DFT results

TiMoH in Amm2 (-0.8% biaxial strain in the (001) plane) was studied in GGA-PBEsol, where its longest center-to-vertex distance in the H coordination polyhedron equals 1.826 Å and its strain along the (001) plane normal equals 0.661 %.
AlH3 in Pnnm was studied in GGA-PBEsol, where its longest center-to-vertex distance in the H coordination polyhedron equals 1.765 Å.